Computed values

compound; space group; method; bulk modulus [GPa]
Ca₅AgO₆; C2/m, no. 12; DFT (r2SCAN); 114
Ca₂Ru₂Ga₂C; C2/m, no. 12; DFT (r2SCAN); 76